When the reaction Sc-O + H2O → Sc-OH + H-O of one molecule with one Sc-O bond in amorphous Sc2O3 (lowest found in a search over such bonds) is calculated with r2SCAN+rVV10 (remark: this method missed its lab check on reaction energies; a learned potential made the glass; the search is unsure in glasses with a metal; the attacked bond doesn't fully break), the reaction energy relative to the gas-phase molecule and the pristine glass (negative = exothermic) is -0.97 eV.